First-principles data

We ran HSE06 on CrSnS2 (Cm) and found that its calculated band gap is 0.00 eV. When Ba2HgS5 (Pnma) is calculated with r²SCAN+rVV10 shifted to the HSE06 gap, the refractive index at 589 nm (along a) is 2.42, the refractive index at 589 nm (along b) is 2.41 and the refractive index at 589 nm (along c) is 2.28. We ran r²SCAN on Ca2Pt7AlAs3 (I-4m2) and found that its interband ε2 (3 eV) is 11 and its interband ε2 (5 eV) is 6.9. We ran r²SCAN+rVV10 on C5H2F2N2O3 (P21/c) and found that its calculated band gap is 2.19 eV. We ran r²SCAN+rVV10 on RbNaZnS2 (C2/c) and found that its calculated band gap is 2.93 eV. We ran r²SCAN+U on LiTiSi2O6 (C2/c) and found that its mean Bader basin volume (Li) is 3.5 Å³, its mean Bader basin volume (Ti) is 8.1 Å³, its mean Bader basin volume (Si) is 2.7 Å³ and its mean Bader basin volume (O) is 15.0 Å³. We ran r²SCAN+rVV10 on K2PtTeS (Imm2) and found that its electron density of states mass is 2.4 m_e, its effective density of conduction states at 300 K is 9.3e+19 per cm³, its distance to the next conduction band is 2.10 eV, its hole mass is 1.4 m_e, its hole density of states mass is 7.9 m_e and its effective density of valence states at 300 K is 5.6e+20 per cm³. When Sr2Ag2Sn3 (Cmcm) is calculated with r²SCAN, the states at the Fermi level per eV per atom of its element (Sr 4d) is 0.38, the states at the Fermi level per eV per atom of its element (Ag 4d) is 0.070, the states at the Fermi level per eV per atom of its element (Sn 5s) is 0.022 and the states at the Fermi level per eV per atom of its element (Sn 5p) is 0.48.